Calculated properties

* Ba$_3$RuO$_6$ (P2$_1$/c, no. 14): r2SCAN (remark: the magnetic order is undecided) magnetic moment 0.20 μB/atom
* Ti$_5$RhSb$_2$ (I4/mcm, no. 140): r2SCAN magnetic moment 0.00 μB/atom